Simulation summary

formula, case, functional, net Bader charge on the adsorbate [e], work function change on adsorption [eV], highest harmonic wavenumber of the adsorbate [cm-1]
H adatom on Ru(0001) at an hfac precoverage of 1.3×10¹⁴ cm⁻², "1.59 nm² cell, hfac: hexafluoroacetylacetonate", rev-vdW-DF2, -0.26, 0.00, 1082